Relaxed structures from a DFT study of these cases:
- RuO4 adsorbed on a full inhibitor layer of butyltrihydroxysilane (bound by Si(nBu)(OH)3 → SiC4H11O3* + ½ H2; 5.4 per nm²) on bare Cu(111)
- the reaction [C4H10O3Si]H* + RuO4 → [C4H10O3Si]ORuO2(OH)* at a full inhibitor layer of butyltrihydroxysilane (bound by Si(nBu)(OH)3 → SiC4H11O3* + ½ H2; 5.4 per nm²) on bare Cu(111)
- the reaction RuO4 → RuO3* + O* at a full inhibitor layer of butyltrihydroxysilane (bound by Si(nBu)(OH)3 → SiC4H11O3* + ½ H2; 5.4 per nm²) on bare Cu(111)
- RuO4 adsorbed on a full inhibitor layer of butyltrihydroxysilane (bound by Si(nBu)(OH)3 → SiC4H11O3* + ½ H2; 5.4 per nm²), less one molecule per cell, on bare Cu(111)
- the reaction RuO4 → RuO3* + O* at a full inhibitor layer of butyltrihydroxysilane (bound by Si(nBu)(OH)3 → SiC4H11O3* + ½ H2; 5.4 per nm²), less one molecule per cell, on bare Cu(111)
- the reaction RuO4 → RuO4* (between the inhibitors) at a full inhibitor layer of butyltrihydroxysilane (bound by Si(nBu)(OH)3 → SiC4H11O3* + ½ H2; 5.4 per nm²), less one molecule per cell, on bare Cu(111)

They can include metastable forms and reference structures, such as a clean host or a free molecule. Learned potentials proposed many of the starting structures, and made any amorphous part.

A slab (C32Cu108H88O28RuSi8), relaxed in r2SCAN+rVV10 with the first 54 atoms held:
265
Lattice="13.0813 0 0 -6.5407 11.3288 0 0 0 30" pbc="T T F"
Cu 2.907 0 6
Cu 7.267 0 6
Cu 11.628 0 6
Cu 0.727 1.259 6
Cu 5.087 1.259 6
Cu 9.448 1.259 6
Cu -1.454 2.518 6
Cu 2.907 2.518 6
Cu 7.267 2.518 6
Cu 0.727 3.776 6
Cu 5.087 3.776 6
Cu 9.448 3.776 6
Cu -1.454 5.035 6
Cu 2.907 5.035 6
Cu 7.267 5.035 6
Cu -3.634 6.294 6
Cu 0.727 6.294 6
Cu 5.087 6.294 6
Cu -1.454 7.553 6
Cu 2.907 7.553 6
Cu 7.267 7.553 6
Cu -3.634 8.811 6
Cu 0.727 8.811 6
Cu 5.087 8.811 6
Cu -5.814 10.07 6
Cu -1.453 10.07 6
Cu 2.907 10.07 6
Cu 1.454 0 8.056
Cu 5.814 0 8.056
Cu 10.174 0 8.056
Cu -0.727 1.259 8.056
Cu 3.634 1.259 8.056
Cu 7.994 1.259 8.056
Cu 1.454 2.518 8.056
Cu 5.814 2.518 8.056
Cu 10.174 2.518 8.056
Cu -0.727 3.776 8.056
Cu 3.634 3.776 8.056
Cu 7.994 3.776 8.056
Cu -2.907 5.035 8.056
Cu 1.454 5.035 8.056
Cu 5.814 5.035 8.056
Cu -0.727 6.294 8.056
Cu 3.634 6.294 8.056
Cu 7.994 6.294 8.056
Cu -2.907 7.553 8.056
Cu 1.454 7.553 8.056
Cu 5.814 7.553 8.056
Cu -5.087 8.811 8.056
Cu -0.727 8.811 8.056
Cu 3.634 8.811 8.056
Cu -2.907 10.07 8.056
Cu 1.454 10.07 8.056
Cu 5.814 10.07 8.056
Cu 4.336 0 10.081
Cu 13.049 0.003 10.113
Cu 6.546 1.247 10.103
Cu 10.895 1.226 10.099
Cu -0.024 2.479 10.12
Cu 4.355 2.534 10.13
Cu 8.697 2.501 10.068
Cu 10.907 3.739 10.073
Cu 2.198 3.758 10.119
Cu 0.011 5.011 10.055
Cu 4.349 5.011 10.127
Cu 8.723 5.037 10.12
Cu -2.186 6.268 10.09
Cu 2.163 6.27 10.143
Cu 6.558 6.276 10.119
Cu -0.022 7.51 10.119
Cu 4.349 7.533 10.068
Cu 8.713 7.531 10.089
Cu -2.174 8.801 10.096
Cu 2.159 8.778 10.119
Cu 6.507 8.784 10.089
Cu -0.002 10.042 10.097
Cu 4.332 10.046 10.136
Cu -4.37 10.073 10.072
Cu 2.148 11.286 10.117
Cu 2.168 1.258 10.162
Cu 6.546 3.769 10.168
Cu 9.42 1.209 12.042
Cu 0.742 3.698 12.045
Cu 9.46 3.737 12.042
Cu -1.429 4.929 12.034
Cu -3.659 8.83 12.05
Cu 7.239 10.067 12.028
Cu 5.071 1.284 12.05
Cu 5.125 6.272 12.058
Cu 2.931 7.505 12.11
Cu -1.508 7.566 12.135
Cu 7.281 7.594 12.13
Cu 0.695 8.696 12.131
Cu 5.081 8.78 12.141
Cu -1.484 10.087 12.08
Cu 0.7 1.225 12.21
Cu 2.932 2.503 12.226
Cu 7.308 2.475 12.175
Cu 11.588 2.452 12.169
Cu 5.14 3.801 12.234
Cu 2.908 5.028 12.189
Cu 7.344 5.059 12.214
Cu 0.696 6.201 12.178
Cu -3.583 6.28 12.164
Cu 2.81 10.044 12.173
Cu -3.651 11.295 12.166
Cu 0.683 11.295 12.172
Cu 5.044 11.255 12.186
O -0.463 5.34 13.76
O 4.296 8.011 13.807
O -0.535 10.864 13.79
O -2.532 7.017 13.851
O 11.097 2.445 14.048
O 7.621 8.033 14.01
O 7.614 2.424 14.092
O 2.771 5.254 14.11
O 0.089 8.323 14.117
O 7.956 5.379 14.218
O 2.423 9.837 14.214
O -3.664 11.077 14.2
O 4.893 11.122 14.245
O 0.705 1.242 14.295
O 3.083 2.584 14.302
O 5.455 4.018 14.3
H 8.857 5.007 14.495
H 0.729 2.192 14.627
H 3.93 2.182 14.642
H 10.62 3.721 14.606
H 5.54 4.955 14.628
H 0.885 7.886 14.587
H -2.426 8.388 14.642
H -3.064 10.335 14.559
H 5.724 10.718 14.619
H 2.495 10.765 14.618
H 5.593 0.834 14.701
H 8.599 1.515 14.72
H 0.359 4.3 14.666
Si -1.7 5.881 14.701
H 5.249 7.054 14.693
H 7.359 9.301 14.72
H 2.409 6.52 14.772
O 10.299 4.643 14.916
Si 3.283 8.61 14.932
Si -0.566 9.645 14.871
Si 10.875 1.175 15.01
Si 7.456 6.766 14.999
Si 1.583 0.133 15.146
O 9.262 0.848 15.13
Si 6.42 2.889 15.064
Si 2.557 3.974 15.061
O -2.169 9.258 15.085
O 5.34 1.638 15.23
O 0.932 3.653 15.171
O 5.845 6.449 15.218
O 2.162 7.425 15.199
O 7.124 10.171 15.218
H -0.044 6.699 16.311
C -1.106 6.439 16.379
H -3.994 7.804 16.44
H 5.076 9.395 16.407
H 0.882 10.855 16.432
C 4.015 9.16 16.545
C 0.213 9.991 16.518
H 8.048 3.792 16.618
C 8.387 6.972 16.59
H -1.625 7.368 16.638
C 11.631 1.336 16.698
H -0.744 2.174 16.679
C 6.984 3.539 16.711
C 3.348 4.142 16.732
H 4.083 4.954 16.66
H 9.014 6.081 16.716
C 2.087 0.759 16.811
H 3.152 1.016 16.763
H 0.86 9.134 16.75
H 3.53 10.111 16.802
H 12.233 0.437 16.882
H 3.933 3.233 16.92
H 6.466 4.491 16.881
H 1.561 1.708 16.971
H -0.692 4.548 17.36
H -2.344 5.09 17.545
C -1.306 5.441 17.527
H 4.451 7.289 17.538
H -1.345 11.11 17.524
C 3.856 8.192 17.723
H -1.485 9.373 17.717
C -0.76 10.195 17.685
H 9.865 0.759 17.827
H 10.157 2.485 17.8
H 1.939 5.369 17.826
H 2.815 7.858 17.807
H 7.042 8.143 17.825
C 10.661 1.512 17.873
H 7.405 1.749 17.852
C 6.777 2.643 17.936
C 2.436 4.398 17.936
C 7.605 7.205 17.886
H 5.742 2.281 17.974
H 1.631 3.654 17.975
H 6.861 6.412 18.03
H -4.046 10.3 17.967
H -5.73 10.777 17.985
C -4.708 11.174 18.014
C -0.962 6.058 18.878
H 0.094 6.348 18.893
H 5.29 9.242 18.937
H -1.524 6.993 18.994
H -3.839 8.078 18.967
C 4.28 8.827 19.043
C -0.044 10.279 19.028
H 0.66 11.118 19.012
H 9.162 6.333 19.069
C 8.545 7.239 19.088
C 11.378 1.401 19.212
C 7.096 3.378 19.234
H 8.145 3.703 19.213
C 3.222 4.365 19.242
H 3.997 5.138 19.201
H 0.561 9.375 19.168
H 11.891 0.432 19.25
C 2.045 0.588 19.327
H 1.393 1.468 19.338
H -0.916 2.163 19.255
H 3.754 3.407 19.303
H 6.496 4.296 19.268
H 3.621 9.677 19.259
H 3.071 0.975 19.354
H -0.694 4.207 19.971
C -1.265 5.134 20.046
H 4.958 7.03 20.041
H -1.69 11.278 20.017
H -2.325 4.866 20.068
C 4.244 7.841 20.198
C -1.017 10.434 20.186
H 3.253 7.39 20.289
H -1.629 9.535 20.304
H 9.694 0.744 20.404
C 10.449 1.534 20.407
H 9.931 2.496 20.397
H 1.795 5.486 20.439
C 7.835 7.339 20.428
H 7.413 1.628 20.483
H 5.77 2.265 20.534
C 6.825 2.547 20.479
C 2.362 4.553 20.482
H 7.184 8.214 20.469
H 1.642 3.737 20.584
H 7.217 6.457 20.608
H -4.128 10.176 20.568
H -5.807 10.72 20.566
C -4.768 11.061 20.554
H -1.014 5.602 20.999
O 0.627 7.649 21.131
H -0.506 10.617 21.132
H 4.484 8.316 21.15
H 10.994 1.461 21.349
H 8.549 7.417 21.25
H 7.069 3.098 21.389
H 2.968 4.577 21.389
H 1.95 0.287 21.477
O 2.117 9.937 21.585
Ru 1.372 8.602 22.324
O 2.533 7.675 23.135
O 0.21 9.144 23.427

A slab (C32Cu108H88O28RuSi8), relaxed in r2SCAN+rVV10 with the first 54 atoms held:
265
Lattice="13.0813 0 0 -6.5407 11.3288 0 0 0 30" pbc="T T F"
Cu 2.907 0 6
Cu 7.267 0 6
Cu 11.628 0 6
Cu 0.727 1.259 6
Cu 5.087 1.259 6
Cu 9.448 1.259 6
Cu -1.454 2.518 6
Cu 2.907 2.518 6
Cu 7.267 2.518 6
Cu 0.727 3.776 6
Cu 5.087 3.776 6
Cu 9.448 3.776 6
Cu -1.454 5.035 6
Cu 2.907 5.035 6
Cu 7.267 5.035 6
Cu -3.634 6.294 6
Cu 0.727 6.294 6
Cu 5.087 6.294 6
Cu -1.454 7.553 6
Cu 2.907 7.553 6
Cu 7.267 7.553 6
Cu -3.634 8.811 6
Cu 0.727 8.811 6
Cu 5.087 8.811 6
Cu -5.814 10.07 6
Cu -1.453 10.07 6
Cu 2.907 10.07 6
Cu 1.454 0 8.056
Cu 5.814 0 8.056
Cu 10.174 0 8.056
Cu -0.727 1.259 8.056
Cu 3.634 1.259 8.056
Cu 7.994 1.259 8.056
Cu 1.454 2.518 8.056
Cu 5.814 2.518 8.056
Cu 10.174 2.518 8.056
Cu -0.727 3.776 8.056
Cu 3.634 3.776 8.056
Cu 7.994 3.776 8.056
Cu -2.907 5.035 8.056
Cu 1.454 5.035 8.056
Cu 5.814 5.035 8.056
Cu -0.727 6.294 8.056
Cu 3.634 6.294 8.056
Cu 7.994 6.294 8.056
Cu -2.907 7.553 8.056
Cu 1.454 7.553 8.056
Cu 5.814 7.553 8.056
Cu -5.087 8.811 8.056
Cu -0.727 8.811 8.056
Cu 3.634 8.811 8.056
Cu -2.907 10.07 8.056
Cu 1.454 10.07 8.056
Cu 5.814 10.07 8.056
Cu 6.543 1.242 10.099
Cu 10.893 1.222 10.097
Cu -0.026 2.474 10.115
Cu 4.353 2.529 10.124
Cu 8.696 2.497 10.065
Cu 10.907 3.736 10.073
Cu 2.197 3.754 10.114
Cu 0.009 5.007 10.055
Cu 4.348 5.006 10.121
Cu 8.722 5.033 10.115
Cu -2.188 6.263 10.092
Cu 2.161 6.266 10.139
Cu 6.558 6.272 10.115
Cu -0.025 7.505 10.117
Cu 4.347 7.529 10.066
Cu 8.711 7.527 10.089
Cu -2.177 8.796 10.094
Cu 2.157 8.774 10.117
Cu 6.505 8.78 10.087
Cu -0.005 10.038 10.095
Cu 4.329 10.042 10.133
Cu -4.372 10.068 10.071
Cu -2.207 11.324 10.077
Cu 2.146 11.281 10.113
Cu 6.506 11.326 10.111
Cu 2.166 1.253 10.158
Cu 6.545 3.765 10.161
Cu 9.421 1.207 12.037
Cu 5.067 1.279 12.044
Cu 0.743 3.693 12.038
Cu 9.458 3.733 12.038
Cu -1.429 4.926 12.04
Cu 5.125 6.266 12.048
Cu 7.237 10.063 12.027
Cu 2.929 7.503 12.111
Cu -1.51 7.564 12.138
Cu 7.279 7.591 12.131
Cu 0.691 8.694 12.128
Cu -3.661 8.826 12.053
Cu 5.08 8.776 12.139
Cu -1.488 10.083 12.076
Cu 0.699 1.222 12.209
Cu 2.93 2.499 12.222
Cu 7.306 2.47 12.168
Cu 11.592 2.452 12.167
Cu 5.138 3.795 12.227
Cu 2.907 5.024 12.183
Cu 7.342 5.055 12.21
Cu 0.694 6.197 12.18
Cu -3.585 6.276 12.167
Cu 2.807 10.044 12.171
Cu -3.654 11.293 12.163
Cu 0.68 11.292 12.169
Cu 5.044 11.253 12.186
O -0.467 5.347 13.771
O 4.28 8.01 13.8
O -0.544 10.868 13.787
O -2.538 7.021 13.855
O 11.078 2.443 14.041
O 7.614 8.036 14.014
O 7.61 2.411 14.082
O 2.77 5.258 14.101
O 0.078 8.328 14.117
O 7.955 5.381 14.216
O 2.417 9.839 14.213
O -3.673 11.076 14.195
O 4.889 11.124 14.249
O 0.702 1.247 14.297
O 3.082 2.586 14.299
O 5.458 4.01 14.289
H 8.855 5.012 14.499
H 0.729 2.199 14.627
H 3.929 2.185 14.641
H 10.61 3.727 14.607
H 5.538 4.95 14.616
H 0.87 7.89 14.587
H -2.433 8.395 14.648
H -3.072 10.336 14.556
H 5.72 10.721 14.624
H 2.492 10.765 14.619
H 5.584 0.832 14.696
H 8.598 1.51 14.726
H 0.358 4.308 14.664
Si -1.707 5.887 14.708
H 5.23 7.045 14.668
H 7.355 9.307 14.727
H 2.402 6.523 14.772
O 10.295 4.647 14.922
Si 3.274 8.61 14.931
Si -0.574 9.652 14.871
Si 10.871 1.177 15.011
Si 7.441 6.764 14.993
Si 1.579 0.138 15.146
O 9.26 0.847 15.143
Si 6.419 2.882 15.056
Si 2.559 3.978 15.054
O -2.176 9.266 15.09
O 5.336 1.636 15.228
O 0.934 3.657 15.165
O 5.828 6.436 15.187
O 2.155 7.426 15.201
O 7.119 10.177 15.221
H -0.058 6.697 16.331
C -1.125 6.451 16.387
H 5.095 9.306 16.415
H 0.907 10.85 16.406
H -4.024 7.769 16.492
C 4.015 9.17 16.536
C 0.225 9.998 16.507
H 8.073 3.75 16.595
H 4.111 4.947 16.632
C 8.324 6.961 16.612
H -1.633 7.39 16.632
H 3.171 1.006 16.744
C 11.643 1.351 16.692
H -0.727 2.184 16.652
C 7.001 3.533 16.694
C 3.355 4.156 16.721
H 0.863 9.131 16.723
H 3.613 10.174 16.727
C 2.105 0.755 16.808
H 8.913 6.051 16.78
H 12.242 0.45 16.877
H 3.914 3.236 16.93
H 6.517 4.503 16.856
H 1.587 1.706 16.989
H -0.734 4.574 17.405
H -2.39 5.116 17.54
C -1.353 5.469 17.544
H -1.253 11.16 17.586
H 4.265 7.343 17.675
H -1.468 9.426 17.741
C -0.708 10.215 17.705
H 7.344 1.73 17.847
H 10.187 2.518 17.798
H 1.96 5.436 17.776
H 2.669 8.049 17.825
H 6.965 8.199 17.762
C 3.735 8.299 17.766
H 9.895 0.793 17.857
C 10.692 1.546 17.877
C 6.773 2.662 17.933
C 2.447 4.463 17.915
H 6.674 6.483 17.94
C 7.472 7.231 17.856
H -4.055 10.254 17.907
H 5.719 2.364 18.001
H 1.634 3.728 17.98
H -5.712 10.81 18.022
C -4.671 11.157 18.005
C -1.047 6.107 18.893
H 0.005 6.41 18.926
H -1.625 7.035 18.983
H 5.215 9.26 18.994
C 0.062 10.22 19.021
H 0.821 11.012 18.991
C 8.314 7.21 19.127
H -4.014 8.007 19.068
C 4.149 9.006 19.052
H 0.61 9.275 19.113
H 3.614 9.961 19.109
H 11.964 0.498 19.245
C 11.434 1.457 19.206
H -0.872 2.232 19.23
C 7.17 3.395 19.209
H 8.237 3.649 19.155
H 6.635 4.352 19.241
C 3.23 4.464 19.224
H 4.022 5.221 19.158
H 8.876 6.269 19.156
C 2.189 0.531 19.319
H 3.237 0.851 19.303
H 3.742 3.499 19.326
H 1.593 1.45 19.378
H -0.761 4.285 20.034
H -2.414 4.896 20.056
C -1.362 5.196 20.068
H 5.147 0.01 20.175
C -0.838 10.4 20.233
H 1.818 5.663 20.347
H 4.417 7.244 20.293
C 3.869 8.189 20.302
H -1.561 9.583 20.3
H 9.776 0.789 20.428
C 10.523 1.587 20.416
H 9.989 2.539 20.411
C 2.362 4.721 20.445
C 7.496 7.355 20.4
H 2.805 7.952 20.376
H 6.921 8.284 20.4
H 7.391 1.64 20.469
C 6.881 2.606 20.477
H 6.786 6.53 20.502
H -4.043 10.068 20.503
C -4.619 10.995 20.541
H 5.811 2.413 20.579
H 1.623 3.925 20.573
H -5.677 10.725 20.602
H -1.167 5.684 21.024
O 0.5 7.725 21.146
H 4.154 8.724 21.21
H -0.267 10.409 21.164
H 8.131 7.358 21.287
H 11.085 1.529 21.35
H 7.207 3.146 21.367
H 2.955 4.775 21.359
H 2.186 0.183 21.464
Ru 0.731 7.607 22.826
O 2.35 7.225 23.134
O -0.275 6.389 23.432
O 0.344 9.091 23.54

A slab (C32Cu108H88O24Si8), relaxed in r2SCAN+rVV10 with the first 54 atoms held:
260
Lattice="13.0813 0 0 -6.5407 11.3288 0 0 0 30" pbc="T T F"
Cu 2.907 0 6
Cu 7.267 0 6
Cu 11.628 0 6
Cu 0.727 1.259 6
Cu 5.087 1.259 6
Cu 9.448 1.259 6
Cu -1.454 2.518 6
Cu 2.907 2.518 6
Cu 7.267 2.518 6
Cu 0.727 3.776 6
Cu 5.087 3.776 6
Cu 9.448 3.776 6
Cu -1.454 5.035 6
Cu 2.907 5.035 6
Cu 7.267 5.035 6
Cu -3.634 6.294 6
Cu 0.727 6.294 6
Cu 5.087 6.294 6
Cu -1.454 7.553 6
Cu 2.907 7.553 6
Cu 7.267 7.553 6
Cu -3.634 8.811 6
Cu 0.727 8.811 6
Cu 5.087 8.811 6
Cu -5.814 10.07 6
Cu -1.453 10.07 6
Cu 2.907 10.07 6
Cu 1.454 0 8.056
Cu 5.814 0 8.056
Cu 10.174 0 8.056
Cu -0.727 1.259 8.056
Cu 3.634 1.259 8.056
Cu 7.994 1.259 8.056
Cu 1.454 2.518 8.056
Cu 5.814 2.518 8.056
Cu 10.174 2.518 8.056
Cu -0.727 3.776 8.056
Cu 3.634 3.776 8.056
Cu 7.994 3.776 8.056
Cu -2.907 5.035 8.056
Cu 1.454 5.035 8.056
Cu 5.814 5.035 8.056
Cu -0.727 6.294 8.056
Cu 3.634 6.294 8.056
Cu 7.994 6.294 8.056
Cu -2.907 7.553 8.056
Cu 1.454 7.553 8.056
Cu 5.814 7.553 8.056
Cu -5.087 8.811 8.056
Cu -0.727 8.811 8.056
Cu 3.634 8.811 8.056
Cu -2.907 10.07 8.056
Cu 1.454 10.07 8.056
Cu 5.814 10.07 8.056
Cu 13.045 0.001 10.116
Cu 6.543 1.247 10.103
Cu 10.887 1.223 10.093
Cu -0.019 2.479 10.104
Cu 4.356 2.534 10.128
Cu 8.699 2.502 10.076
Cu 10.906 3.748 10.068
Cu 2.203 3.758 10.111
Cu 0.01 5.012 10.052
Cu 4.353 5.014 10.126
Cu 8.725 5.036 10.125
Cu -2.185 6.272 10.095
Cu 2.166 6.269 10.133
Cu 6.559 6.279 10.122
Cu -0.023 7.512 10.119
Cu 4.352 7.536 10.067
Cu 8.711 7.532 10.094
Cu -2.171 8.801 10.099
Cu 2.158 8.783 10.114
Cu 6.51 8.784 10.095
Cu -0.002 10.049 10.1
Cu 4.332 10.046 10.141
Cu -4.372 10.076 10.075
Cu -2.206 11.326 10.086
Cu 2.152 11.302 10.138
Cu 2.171 1.254 10.164
Cu 6.546 3.77 10.166
Cu 5.062 1.28 12.05
Cu 0.75 3.699 12.029
Cu 9.464 3.749 12.049
Cu -1.419 4.939 12.04
Cu -3.656 8.837 12.046
Cu 7.237 10.068 12.037
Cu 9.436 1.229 12.08
Cu 11.64 2.461 12.115
Cu 5.124 6.271 12.058
Cu 2.925 7.502 12.095
Cu -1.508 7.567 12.15
Cu 7.285 7.597 12.149
Cu 0.691 8.703 12.123
Cu 5.078 8.779 12.149
Cu -1.49 10.093 12.091
Cu 0.701 1.224 12.204
Cu 2.929 2.497 12.223
Cu 7.295 2.477 12.172
Cu 5.132 3.798 12.232
Cu 2.905 5.021 12.181
Cu 7.339 5.058 12.21
Cu 0.698 6.203 12.162
Cu -3.584 6.287 12.168
Cu 2.811 10.047 12.169
Cu -3.659 11.295 12.193
Cu 0.677 11.3 12.181
Cu 5.046 11.252 12.199
O 10.671 2.369 13.825
O -0.498 5.309 13.804
O 4.274 7.961 13.802
O -0.555 10.853 13.824
O -2.566 6.995 13.879
O 7.521 2.341 14.097
O 2.759 5.226 14.107
O 7.55 8.007 14.058
O 0.039 8.296 14.105
O 7.909 5.353 14.239
O 2.4 9.778 14.193
O 0.637 1.267 14.3
O 3.045 2.556 14.314
O 5.407 3.98 14.327
O -3.723 11.086 14.278
O 4.8 11.18 14.316
H 10.469 3.742 14.547
H 8.813 5.008 14.517
H 0.715 2.212 14.637
H 0.831 7.845 14.562
H -3.133 10.339 14.625
H 2.423 10.693 14.631
H 3.874 2.132 14.669
H 0.348 4.309 14.692
H 5.499 4.916 14.658
Si -1.734 5.863 14.727
H 2.371 6.458 14.744
H 5.197 6.995 14.706
H -2.461 8.379 14.67
H 7.246 9.269 14.69
H 5.631 10.764 14.688
H 5.521 0.797 14.752
H 8.421 1.398 14.757
Si 3.241 8.543 14.915
Si -0.596 9.618 14.88
Si 10.663 1.216 14.966
O 10.266 4.625 14.983
Si 7.395 6.728 15.025
Si 1.467 0.121 15.145
Si 6.352 2.838 15.08
Si 2.547 3.954 15.064
O -2.196 9.242 15.122
O 9.097 0.758 15.207
O 0.92 3.662 15.209
O 2.116 7.367 15.179
O 7 10.166 15.154
O 5.273 1.595 15.295
O 5.787 6.403 15.254
H -0.102 6.747 16.32
H -0.731 2.261 16.417
C -1.157 6.459 16.403
H 5.024 9.302 16.418
H 0.944 10.753 16.401
H 7.982 3.918 16.474
H -4.046 7.721 16.496
C 3.953 9.102 16.534
C 0.27 9.896 16.502
C 11.341 1.865 16.565
H 4.092 4.958 16.616
C 8.304 6.914 16.634
H -1.699 7.383 16.633
H 0.922 9.021 16.628
H 10.722 2.757 16.741
C 7.004 3.477 16.698
C 3.361 4.148 16.725
H 3.494 10.079 16.732
H 8.895 6.007 16.804
C 1.832 0.627 16.882
H 2.55 1.452 16.891
H 3.952 3.248 16.94
H 6.372 4.305 17.043
H 0.906 1.013 17.325
H -3.2 10.49 17.338
H 7.788 1.618 17.491
H -0.67 4.628 17.463
H -2.341 5.119 17.636
C -1.315 5.505 17.591
H -4.836 9.911 17.571
H 11.91 0.093 17.69
H 1.881 5.361 17.74
H 4.318 7.29 17.66
C -4.184 10.779 17.716
C 11.285 0.986 17.815
C 7.177 2.464 17.832
H 2.673 7.876 17.792
H 6.906 8.135 17.756
C 3.72 8.203 17.753
H -1.343 9.277 17.818
C -0.561 10.044 17.778
H -1.075 11.011 17.776
C 2.461 4.449 17.925
C 7.47 7.202 17.884
H 10.263 0.616 17.962
H 6.715 6.418 18.027
H 6.205 2.044 18.115
H 1.722 3.648 18.056
H 8.803 3.522 18.747
H -0.356 2.156 18.904
C -0.989 6.2 18.909
H 0.05 6.555 18.879
H 4.143 1.094 19.017
H -1.611 7.099 18.993
H -3.959 8.051 18.956
C 4.066 8.936 19.045
H 0.854 8.977 18.982
H 5.118 9.244 19.008
C 0.31 9.928 19.024
H 1.072 10.715 18.998
C 11.721 1.742 19.065
C 7.835 3.101 19.052
H 3.939 5.481 19.079
C 8.345 7.297 19.129
H 3.487 9.865 19.079
H 2.593 1.907 19.213
H 11.064 2.608 19.198
C 3.279 4.616 19.202
C -4.085 11.074 19.213
H 3.939 3.749 19.317
H 8.874 6.344 19.258
H 7.225 3.953 19.38
C 3.179 1.044 19.532
H -5.094 11.115 19.639
H -3.58 10.236 19.704
H 8.659 1.286 19.893
H -0.575 4.425 20.086
C -1.202 5.318 20.13
H 12.391 0.037 20.23
C 8.035 2.128 20.203
H -2.243 4.987 20.194
C 11.715 0.891 20.327
H 4.398 7.222 20.337
C 3.805 8.138 20.311
H 7.047 8.589 20.29
C -0.478 10.007 20.323
H 1.742 5.625 20.353
C 7.567 7.633 20.392
H 2.752 7.851 20.381
H -1.215 9.201 20.378
H -1.018 10.953 20.402
H 10.719 0.492 20.532
H 7.079 1.721 20.544
C 2.427 4.78 20.45
H 3.365 1.153 20.602
H 1.821 3.887 20.628
H 6.813 6.869 20.6
H 8.522 2.602 21.057
H -0.963 5.846 21.056
H 12.028 1.468 21.199
H 4.053 8.717 21.203
H 0.175 9.921 21.194
H 3.039 4.95 21.338
H 8.222 7.701 21.263
